{"compound": "cubic boron arsenide", "method": "PBEsol on HSE06 bands+SOC", "spherically averaged electron mobility μn (300 K) [cm2/V·s]": 1336, "directionally averaged electron mobility in the plane of the applied strain at T = 300 K [cm2/V·s]": 1336, "electron mobility perpendicular to the strained plane at 300 K [cm2/V·s]": 1336, "300 K hole mobility μp, avg. over crystal directions [cm2/V·s]": 2152, "mean in-plane hole mobility at 300 K (plane of strain) [cm2/V·s]": 2152, "component of the hole mobility tensor normal to the strained plane at 300 K [cm2/V·s]": 2152}